First-principles data

At the HISS level, the (11-20) surface of NaFeO6I in P312 (5.0 Å film) shows a magnetic moment of 0.44 μ_B/atom.

According to DFT (LDA), a neutral Fe vacancy in TiFeNiAl in F-43m (32-atom cell) has an average DOS within approximately ±0.4 eV of the Fermi level of 0.735 states/eV per atom, a spin polarization near EF of 2.50 %, a total magnetic moment per cell of 1.128 μ_B and a max. atomic spin moment ms of 0.161 μ_B.

At the r2SCAN+SOC level, copper on the magnesium site (Cu_Mg) in Rh3MgB in C2 (substituted fraction x = 1/6) shows an average DOS within approximately ±0.4 eV of the Fermi level of 0.645 states/eV per atom.

At the hybrid DFT (HSE06) level, SnNb4Se8 in F-43m shows a theoretical width of the largest electronic gap close to EF of 0.469 eV and a theoretical HOMO-LUMO gap of 0.000 eV.